{"formula": "amorphous Si0.54Na0.3B0.16O1.47", "xc": "r²SCAN+rVV10", "remark": "a learned potential made the glass; this method failed its lab check; its conductivities tend to be low", "harmonic Allen-Feldman heat conductivity at room temperature [W m-1 K-1]": 0.692, "thermal diffusivity (300 K) [mm²/s]": 0.374}